First-principles data

formula; symmetry; theory; magnetization M [μB/atom]
HfFe6Si6; P6/mmm; r²SCAN; 0.00
KGdP2O7; C2; r²SCAN; 0.64
CsRbV2Cl8; R-3; r²SCAN+U+rVV10; 0.33
UTi2O6; C2/m; r²SCAN+U; 0.22
CaLa4Ru2; P21/m; r²SCAN; 0.08
Ce3In; Pm-3m; r²SCAN; 1.19
Ba3LaRuIrO9; P63mc; r²SCAN; 0.00
InV2O6; C2; r²SCAN+U; 0.11
Hf2NbFe8Al; R3m; r²SCAN; 1.26
Rb3CuMn2Br9; P-3m1; r²SCAN+U+rVV10; 0.60
Sc6AlSn; P4/mmm; r²SCAN; 0.55
LiCrN2; Pna21; r²SCAN; 0.25
FrPuSbO6; Imma; r²SCAN+U; 0.00
CuZnRhF6; P42nm; r²SCAN; 0.00
Cr3Mn; Immm; r²SCAN; 0.00
SrCuV2O7; Pnma; r²SCAN; 0.09